Simulation summary

r2SCAN+rVV10 run on amorphous InGaZnO4 with 6.9 OH/nm², band of the Ga-O stretch of OH bonded to Ga (one mode per cell) at the reacting site after the step O-H* + SiMe3(NMe2) → O-SiMe3* + HNMe2, A_cell = 1.2 nm² (remark: not checked against measurements; one small patch, and a learned potential made the glass; the product may have lower forms) finished: infrared intensity (per cell, field normal to the surface) = 9.2 km/mol
rev-vdW-DF2//r2SCAN+rVV10 run on rearranged form of fluorinated α-Al2O3(1-102), with terminal F and bridging F, after replacing 2.5 O per nm² by 2 F each, removal of one surface atom as AlF3(g), A = 1.22 nm² per surface cell (remark: not checked against measurements; a rebuilt layer, which a real surface needn't reach; an upper bound) finished: removal energy (at the easiest site found, with any ligands taken from the surface) = 3.17 eV
DD-RSH-CAM run on stibnite antimony sulfide, Bi dopant on a S site, at the 4c position, 3 × Sb at ⟨d⟩ = 2.75 Å (remark: spin-orbit coupling matters here, and is left out; this method missed its lab check) finished: transition level above valence band (+5/+3) = 0.46 eV, transition level below conduction band (+5/+3) = 1.36 eV
ωB97M-V//r2SCAN+rVV10 run on SiH3(NMe2) adsorbed on GaAs(100)-(2×2), ending in As-S pairs, coverage 0.78 per nm², intact (remark: not checked against measurements) finished: adsorption energy (negative if bound) = -0.59 eV
HISS run on interstitial O near the interface of nitrided SiO2 on Si(110), 1.9 Å into the Si from interface 1, bonded to 2 Si at charge 0, Fermi level at the VBM of Si, against O2 molecules (remark: one site in one model; not checked against measurements) finished: formation energy (charge 0) = -2.97 eV
HSE06 ΔSCF on r2SCAN+rVV10 geometries run on amorphous HfO2 with 6.7 OH groups/nm², C atom (in C6H19AlN3; bonded to 3 H and N; one of 6 alike) of reacted Al(NMe2)3 (turned into C6H19AlN3 (with H from the slab, on Hf and O)), adsorbed at an areal density of 0.84/nm² (remark: not checked against measurements; one small patch, and a learned potential made the glass; other products may be lower) finished: core-level C 1s binding-energy shift (relative to C bonded to 3 H and N in gaseous Al(NMe2)3) = -0.06 eV
harmonic transition-state theory on rev-vdW-DF2 run on elementary step CH3CH2OH* → CH3CHOH* + H* on (CH3)3CN-covered Mo(110) with 2.9 preadsorbed (CH3)3CN per nm², lateral cell area: 1.75 nm² (remark: this method missed its lab check on clean surfaces' barriers) finished: log10 of the forward rate constant in s⁻¹ (200 °C) = 5.8, log10 of the forward rate constant in s⁻¹ (300 °C) = 6.9, log10 of the forward rate constant in s⁻¹ (400 °C) = 7.7, log10 of the backward rate constant in s⁻¹ (300 °C, per site at unit coverages) = 2.6
r2SCAN+rVV10 run on hydrogen at the coherent interface between copper (111) and bilayer hexagonal BN, lowest-energy site, one solute atom per 0.66 nm², 1:1 surface unit cell match, twist angle 0°, BN strain 0.7% and 0.7% (remark: an idealized interface, with no sites tried inside the BN) finished: shortest H-Cu distance from the solute = 1.69 Å, Bader charge of the H solute = -0.31 e, Hirshfeld magnetic moment of the H solute = 0.00 μB, Voronoi volume of the H solute = 9.6 Å³
r2SCAN+rVV10 run on α-quartz SiO2(0001) with 9.7 F per nm², etch step (*O)SiF3 + H2O(g) → *OH + SiF3(OH)(g) (H2O breaking the last Si-O back bond; once the site has reacted with 1 HF), 1.44 nm² cell finished: length of the new O-H bond in the product = 0.97 Å
RPBE run on Cr diffusion in bulk hcp Ru (remark: the same calculation in r2SCAN missed its lab check) finished: migration barrier of the pair of substitutional Cr and a vacancy on Ru sites = 1.91 eV
HISS run on a Si dangling bond (backed by two C and one N) with added SH near the interface of nitrided SiO2 on 4H-SiC(11-20), 0.7 Å into the 4H-SiC from interface 1 (remark: one site in one model; the site was built around H, so may be tight; a lower structure may be missing; its depth differs with its charge; not checked against measurements) finished: binding energy (positive if bound) relative to a free SH radical (charge 0 before and after) = 3.34 eV, binding energy (positive if bound) relative to a free SH radical (Fermi level at the VBM of 4H-SiC) = 1.70 eV, binding energy (positive if bound) relative to a free SH radical (Fermi level at mid-gap of 4H-SiC) = 3.34 eV, binding energy (positive if bound) relative to a free SH radical (Fermi level at the CBM of 4H-SiC) = 2.88 eV
rev-vdW-DF2 run on interstitial F atom beneath the θ-CuAl2(001) surface with Al termination, most stable subsurface site at depths of 2.15 to 5 Å, 1.4 F per nm² (remark: this method missed its lab check on pure metals) finished: absorption energy (F taken from gaseous HF minus ½ H2, negative if exothermic) = -0.51 eV
LAK on r2SCAN geometries run on In-Ga-Zn oxide (amorphous, 2:3:1 metal atomic ratio), O atom (bonded to 3 In and 1 Ga; 2.53 Å from the defect) at an O vacancy with one H 5.5 Å away (charge +1; as H on metal; the missing O was bonded to 1 In and 2 Ga; the metals nearest to the vacant site are Ga at 1.8 Å, Ga at 2.1 Å, In at 2.3 Å, Ga at 2.8 Å and Ga at 3.3 Å) (remark: such values missed their lab check; a learned potential made the glass) finished: quadrupole coupling C_Q of ¹⁷O = 2.60 MHz
r2SCAN+rVV10 run on fluorinated MgO(111) holding 13.1 bridging F and 6.6 adsorbed HF, both per nm², A = 0.92 nm² per surface cell (remark: a rebuilt layer, which a real surface needn't reach; from a provisional projection) finished: mean ICOHP of the intact back bonds to F, O before the modification (surface Mg bonded to 1 F of the added atoms) = -1.37 eV, mean ICOHP of the intact back bonds to F, O after the modification (surface Mg bonded to 1 F of the added atoms) = -1.40 eV
HSE06 ΔSCF on r2SCAN+rVV10 geometries run on bare, unpassivated (10-10) GaN, C atom (bonded to 3 H and Al; one of 2 alike) of intact adsorbed AlMe3, adsorbed at an areal density of 1.01/nm² (remark: its lab check passed, but had no case like this; partly dissociated, with a bond stretched by over 18%; at best metastable, as a reacted form is lower) finished: core-level C 1s binding energy (from the vacuum level of the adsorbate-free surface, calibrated to one measured line) = 288.40 eV
LAK on r2SCAN geometries run on amorphous oxide of Ga and Zn in the atomic ratio 5:1, Ga atom (with a share of the trapped electrons; neighbours O at 1.85, 1.89 and 2.01 Å; nearest metal Ga at 2.41 Å; 2.44 Å from the defect) at interstitial H (charge -1; as a hydroxyl; nearest metals Ga at 2.4 Å, Ga at 2.5 Å, Ga at 2.6 Å, Ga at 3.1 Å and Ga at 3.2 Å) (remark: such values missed their lab check; a learned potential made the glass; metals trap two of the electrons; includes a lasting rearrangement of the glass) finished: quadrupole coupling C_Q of ⁷¹Ga = -33.8 MHz, field-gradient asymmetry η = 0.77